First-principles data

We ran AM05 on InCu2Sb in P4/mmm and found that its calculated Eg is 0.00 eV. We ran PET-OMat-S (machine-learned potential) on orthorhombic Co5Ga6 in #71 (ε_[100] = -2%, uniaxial) and found that its cell volume per atom is 12.6 Å³/atom. We ran HSE06 on rhombohedral Ir3Al3Si in #166 (fixed Co3Al3Si cell) and found that its K0 is 429 GPa. When a sheet of SnInSbTe4 is calculated with vdW-DF-cx (remark: doubtful: it includes the strain energy of another functional's geometry), the formation energy is -0.16 eV atom⁻¹. When trigonal SbAlAs2 in #156 is calculated with LDA, the cell volume per atom is 27.1 Å³/atom. We ran LDA on tetragonal MgIrLi2 in #139 (remark: doubtful) and found that its density of states N(E) averaged over approximately EF ± 0.2 eV is 0.432 states/eV per atom and its average vF is 4.936 10⁵ m/s. We ran vdW-DF-cx on PbZn2O3 in Immm and found that its calculated Eg is 1.65 eV. We ran PET-OMAD-S (machine-learned potential) on trigonal V6PdSn in #143 and found that its second-order elastic constant C44 is 73.73 GPa, its polycrystalline Poisson's ratio ν (Hill average) is 0.347, its longitudinal wave velocity of the polycrystalline aggregate is 5.797 km/s, its polycrystalline shear wave velocity is 2.807 km/s and its Debye temperature (elastic) is 389.4 K. We ran PBEsol on SnPb3STe3 in P3m1 and found that its formation energy is -0.20 eV atom⁻¹. We ran PET-OMat-S (machine-learned potential) on hexagonal NbMnC in #189 and found that its cell volume per atom is 10.6 Å³/atom. When Hf5Au3 in P4/mmm (+1.5% shear strain between [110] and [001]) is calculated with PET-MAD-S 1.6 (machine-learned potential), the E_strained − E_unstrained is 1.027 meV atom⁻¹ and the shear component of the stress tensor is 1.054 GPa. We ran GW (G0W0@HSE06) on tetragonal MgZnS2 in #115 (-0.75% (001) biaxial strain) and found that its calculated min. direct gap is 4.644 eV.